1. Ti2YScO6 (P3m1): SevenNet-l3i5 (machine-learned potential) lowest q = 0 optical phonon frequency ν_opt (minus sign if imaginary) 74.73 cm⁻¹
2. KLaSn2O6 (Amm2), on the lattice of KLaTi2O6: GGA-PBEsol (remark: doubtful) lowest q = 0 optical phonon frequency ν_opt (minus sign if imaginary) 100.8 cm⁻¹
3. Hg3S2Se (P3m1, trigonal), at p = 2 GPa: PET-OMAD-S (machine-learned potential) lowest q = 0 optical phonon frequency ν_opt (minus sign if imaginary) 15.37 cm⁻¹
4. ordered Zr0.5Ti0.5O2 (P-4m2, tetragonal), at p = 12 GPa: PET-MAD-S 1.6 (machine-learned potential) lowest q = 0 optical phonon frequency ν_opt (minus sign if imaginary) -153.6 cm⁻¹
5. MgAgAs-type ScAuSn, [001] axis strained uniaxially by +3%: RPBE lowest q = 0 optical phonon frequency ν_opt (minus sign if imaginary) 135.7 cm⁻¹
6. C15 ZrW2, (001) biaxial strain, ε = -1.2%: MACE-MPA-0 (machine-learned potential) lowest q = 0 optical phonon frequency ν_opt (minus sign if imaginary) 96.19 cm⁻¹
7. ZrGeSi2O8 (P3m1, trigonal): rigid-ion Morse (force field) lowest q = 0 optical phonon frequency ν_opt (minus sign if imaginary) -205.1 cm⁻¹
8. RuCuAl (F-43m, cubic): GGA-PBE lowest q = 0 optical phonon frequency ν_opt (minus sign if imaginary) 181.1 cm⁻¹
9. TaCoNiSi2 (I-4m2, tetragonal): PET-OMat-S (machine-learned potential) lowest q = 0 optical phonon frequency ν_opt (minus sign if imaginary) 128.8 cm⁻¹
10. In2Ga2SSe3 (P3m1, trigonal), [11-20] axis strained uniaxially by -1%: SevenNet-0+D3(BJ) (machine-learned potential) lowest q = 0 optical phonon frequency ν_opt (minus sign if imaginary) 16.54 cm⁻¹
11. GaAlAsSb (R3m, rhombohedral), sheared by +2.25% between the [0001] and [1-100] axes: GGA-PBEsol lowest q = 0 optical phonon frequency ν_opt (minus sign if imaginary) 48.21 cm⁻¹
12. HfSnO4 (P4/mmm, tetragonal): DFT-LDA lowest q = 0 optical phonon frequency ν_opt (minus sign if imaginary) -369.5 cm⁻¹